Computed values

r2SCAN + T-matrix and Boltzmann transport run on 4H-SiC, Ga-on-C substitution, 4H phase, C h-site, charge q = 0, 1 unpaired spin, isotropic average (remark: this method missed its lab check; leaves out scattering by the defect's spin or reorientation; rough, as it's largely extrapolated to long waves; rough, as its electronic state depends on the k-points) finished: 300 K lattice thermal conductivity at a defect density of 1E21 cm-3 = 45.4 W m⁻¹ K⁻¹